| Compound | Symmetry | System | Method | Result |
|---|---|---|---|---|
| InNbCl5 | Imma | - | PET-MAD-S 1.6 (machine-learned potential) | min. optical phonon freq. at Γ (imag. as negative) -34.12 cm^-1 |
| Y5SeP4 | R-3m | on the lattice of Sc5SeP4 | GAM | DOS near E_F (about ±0.2 eV) 0.164 states/eV per atom |
| trigonal Cd₂Zn₂SSe₃ | P3m1 | - | DFT (PBEsol) | calculated lowest direct bandgap 0.791 eV |
| MgCr3VTe8 | R3m | - | r2SCAN meta-GGA | cell volume per atom 27.9 Å^3/atom |